Formula	System	Theory	Remark	Result
F diffusion along the coherent interface of Ir(111) with Ru(0001)	matched at 1:1 surface cells, rotated by 0°, Ru strained by 0.5% and 0.5%	DFT (r2SCAN)	this method missed its lab check; an idealized interface	substitutional F energy relative to the most stable F site there 0.00 eV; relative energy of the substitutional F–vacancy pair on Ir sites, referenced to the most stable F state there 0.60 eV; interstitial fluorine energy relative to the most stable fluorine state there 1.91 eV
F diffusion along the bcc W Σ5[001](210) STGB	-	RPBE	the same calculation in r2SCAN missed its lab check	substitutional F energy relative to the most stable F site there 0.00 eV; interstitial fluorine energy relative to the most stable fluorine state there 0.30 eV
F diffusion along the coincidence interface of W(001) with TiN(001)	matched at 8:9 surface cells, rotated by 45°, TiN strained by -0.2% and -0.2%	DFT (PBEsol)	the same calculation in r2SCAN missed its lab check; an idealized interface	substitutional F energy relative to the most stable F site there 0.15 eV; relative energy of the substitutional F–vacancy pair on W sites, referenced to the most stable F state there 0.92 eV; interstitial fluorine energy relative to the most stable fluorine state there 0.00 eV
F diffusion in bulk hcp Ru	-	DFT (r2SCAN)	this method missed its lab check	substitutional F energy relative to the most stable F site there 0.00 eV; interstitial fluorine energy relative to the most stable fluorine state there 1.39 eV